Calculated properties

orthorhombic titanium oxysulfate [Pnma] by r2SCAN with independent particles and HSE06's gap, at long wavelengths -> long-wave birefringence by independent particles 0.132, long-wave refractive index by independent particles 1.85
Hg2O [P21/c] by DFT-r2SCAN -> formation energy -0.2 eV/atom